purple gold (AuAl2) by HSE12s+SOC -> density of states within about 0.4 eV of the Fermi level 0.236 states/eV per atom
LaCo4Al (P-6m2, No. 187) by r2SCAN meta-GGA -> density of states within about 0.4 eV of the Fermi level 0.901 states/eV per atom, spin polarisation near the Fermi level -51.68 %, largest spin moment on one atom 1.833 μB
TaW3MoN5 (P3m1) by r2SCAN meta-GGA -> density of states within about 0.4 eV of the Fermi level 0.442 states/eV per atom
Pt7Cu2 (P-31m, No. 162) by DFT-LDA -> density of states within about 0.4 eV of the Fermi level 1.153 states/eV per atom
TaIr2Ga (P4/mmm, No. 123) by DFT (PBEsol) -> density of states within about 0.4 eV of the Fermi level 0.419 states/eV per atom
Ta9VMo6 (Cm, No. 8), two solute atoms near each other by HSE06 hybrid DFT -> density of states within about 0.4 eV of the Fermi level 0.751 states/eV per atom
FeNi2GeO6 (R3, No. 146), neutral interstitial Ge (Ge_i), 40-atom supercell by DFT (PBEsol) (remark: doubtful) -> density of states within about 0.4 eV of the Fermi level 0.435 states/eV per atom, spin polarisation near the Fermi level -35.68 %, net spin moment of the cell 29.61 μB, largest spin moment on one atom 3.695 μB
Ti2PtNiCu2Al2 (P-4m2, No. 115) by HSE06 hybrid DFT -> density of states within about 0.4 eV of the Fermi level 0.323 states/eV per atom
FeNi2S4 (I41/amd), neutral Fe-on-S antisite, 28-atom cell by DFT (PBEsol) -> density of states within about 0.4 eV of the Fermi level 0.584 states/eV per atom, spin polarisation near the Fermi level -8.68 %, net spin moment of the cell 4.815 μB, largest spin moment on one atom 3.059 μB
Nb4B2SnGe (P-6m2, No. 187), neutral antisite Sn on the Ge sublattice (SnGe), 32-atom supercell by r2SCAN meta-GGA -> density of states within about 0.4 eV of the Fermi level 0.453 states/eV per atom
Hf6Ir5Rh (P-1, No. 2), neutral antisite Ir on the Hf sublattice (IrHf) (site 1 of 3), 24-atom supercell by r2SCAN meta-GGA -> density of states within about 0.4 eV of the Fermi level 0.480 states/eV per atom
SrLaAuGe (F-43m, No. 216), Al at the Ge position (AlGe), 1 in every 8 substituted by r2SCAN meta-GGA -> density of states within about 0.4 eV of the Fermi level 0.284 states/eV per atom
B2 IrAl, Ga at the Ir position (GaIr), 1 in every 16 substituted by r2SCAN meta-GGA -> density of states within about 0.4 eV of the Fermi level 0.298 states/eV per atom
Pd9Au2Ag (P4/mmm, No. 123), In at the Au position (InAu), with 25% indium by r2SCAN meta-GGA -> density of states within about 0.4 eV of the Fermi level 0.958 states/eV per atom
Nb3B2 (P4/mbm, No. 127) by DFT (PBEsol) -> density of states within about 0.4 eV of the Fermi level 0.319 states/eV per atom
CrMn2Si (Fm-3m, No. 225) by DFT (PBEsol) -> density of states within about 0.4 eV of the Fermi level 0.884 states/eV per atom
1T-NbS2 (P-3m1), Li substituting for Nb, 1 in 9 by GFN1-xTB (tight binding) -> density of states within about 0.4 eV of the Fermi level 0.827 states/eV per atom
Ag2CuSbS4 (I-42m, No. 121), As at the S position (AsS), 1 in every 16 substituted by DFT-LDA -> density of states within about 0.4 eV of the Fermi level 0.281 states/eV per atom
NbMo15 (Pm-3m, No. 221) by r2SCAN meta-GGA -> density of states within about 0.4 eV of the Fermi level 0.560 states/eV per atom
Sc2WRh9 (P4/mmm, No. 123) by r2SCAN meta-GGA -> density of states within about 0.4 eV of the Fermi level 0.811 states/eV per atom
Ca2IrNi4Sb3 (C222) by optB86b-vdW -> density of states within about 0.4 eV of the Fermi level 0.848 states/eV per atom
Zr4AlAs (P4/mcc), neutral As vacancy, 24-atom cell by r2SCAN meta-GGA -> density of states within about 0.4 eV of the Fermi level 0.765 states/eV per atom
HfNbCoSi2 (C2/m), Zn substituting for Si (next to 3 Co, 4 Hf, 1 Nb and 1 Si), 1 in 12 by r2SCAN meta-GGA -> density of states within about 0.4 eV of the Fermi level 0.568 states/eV per atom
SrAg4Zn (P-6m2, No. 187) by HSE06 hybrid DFT -> density of states within about 0.4 eV of the Fermi level 0.353 states/eV per atom
ScTaAl4 (F-43m, No. 216), neutral missing Sc atom (VSc), 24-atom supercell by DFT (PBEsol) -> density of states within about 0.4 eV of the Fermi level 0.434 states/eV per atom
Li (Im-3m) by WC -> density of states within about 0.4 eV of the Fermi level 0.469 states/eV per atom
Hf5Ta2C7 (P-1), neutral B interstitial, 28-atom cell by r²SCAN+D3(BJ)-ATM -> density of states within about 0.4 eV of the Fermi level 0.216 states/eV per atom
Sr3Ca4Zn (P4/mmm, No. 123), neutral antisite Ca on the Sr sublattice (CaSr) (site 1 of 2), 32-atom supercell by HSE06 hybrid DFT -> density of states within about 0.4 eV of the Fermi level 0.928 states/eV per atom
Ta4WTe10 (Cm) by SG4 -> density of states within about 0.4 eV of the Fermi level 0.612 states/eV per atom
BaAgSn6 (P4/mmm, No. 123) by TM -> density of states within about 0.4 eV of the Fermi level 0.435 states/eV per atom
Sc3AlO (Pm-3m, No. 221), Zn at the Al position (ZnAl), 1 in every 8 substituted by BEEF-vdW -> density of states within about 0.4 eV of the Fermi level 0.653 states/eV per atom
Y2IrSi (C2, No. 5), Ag at the Ir position (AgIr), 1 in every 7 substituted by DFT-LDA -> density of states within about 0.4 eV of the Fermi level 0.770 states/eV per atom